First-principles data

Compound, Space group, Case, Theory, Remark, Result
hexagonal AgRb₅Te₃, P6̄2m, pressurized to 2 GPa, DFT-PBEsol, -, hole effective mass mh* harmonically averaged over directions 1.345 m0
tetragonal RuTiSr₂O₆, P4/mbm, biaxially strained by -2% in the (001) plane, DFT-PBE, -, mean atomic volume 12.0 Å^3/atom
monoclinic ZrCu₂CaS₄, Pc, -, hybrid DFT (HSE06), -, calculated minimum direct band gap 1.922 eV
tetragonal Ag₃Cu₂Au₃, P4̄m2, biaxially strained by +3% in the (001) plane, DFT-PBE, -, unit-cell edge length a 4.161 Å; length of lattice vector c 7.715 Å; crystallographic density Dx 12.95 g/cm^3; average nearest-neighbor distance 2.833 Å; shortest Cu–neighbor distance in the first coordination shell 2.829 Å; longest Cu–neighbour distance in the first coordination sphere 2.942 Å
LaGaO3, Imma, -, DFT-PBEsol, -, longest Ga–neighbour distance in the first coordination sphere 1.983 Å
triclinic AlBP₂, P1, Cm configuration, DFT-PBEsol, -, mean atomic volume 15.7 Å^3/atom
orthorhombic Pb₂Cs₂Cl₃Br₃, Pmmm, under uniaxial strain of +0.8% in the [010] direction, DFT (LDA), -, conduction-band effective mass 0.19 m0
cubic Co₄WTi, F4̄3m, -, WC, -, density of states within about 0.2 eV of the Fermi energy 1.708 states/eV per atom; maximum local spin moment 0.000 μ_B
rhombohedral AuPd, R3̄m, under uniaxial strain of +1.2% in the [11̄00] direction, PET-OMAD-S (machine-learned potential), -, strain-induced change in total energy 0.793 meV/atom; axial stress under uniaxial loading (tensile positive) 1.332 GPa
orthorhombic CoPdGe₂, Pmm2, -, MACE-MPA-0 (machine-learned potential), without LO-TO splitting, top zone-centre optical mode 216 cm⁻¹
tetragonal PbCr₃P, P4̄2₁m, -, PET-OMat-S (machine-learned potential), without LO-TO splitting, top zone-centre optical mode 441 cm⁻¹
rhombohedral Be₂CsBO₃F₂, R32, -, DFT-PBE, -, static relative permittivity 5.4
monoclinic ordered Sn₀.₅Si₀.₅O₂, C2, -, MACE-MPA-0 (machine-learned potential), -, mean atomic volume 18.8 Å^3/atom
monoclinic MoW₃GeSi₇, Pm, "(010) biaxial strain, ε∥ = -3%, ε⊥ = 0", vdW-DF-cx, -, density of states within about 0.4 eV of the Fermi energy 0.112 states/eV per atom
γ-Ca2SiO4, Pnma, -2% biaxial strain in the (100) plane, DFT-PBEsol, -, longest Si–neighbour distance in the first coordination sphere 1.664 Å; εzz (z normal to the (100) plane) 2.182 %
tetragonal ordered Al₀.₅Ga₀.₅, P4/mmm, pressurized to 8 GPa, rVV10, -, softest optical mode frequency at q = 0 (negative if unstable) 156.4 cm⁻¹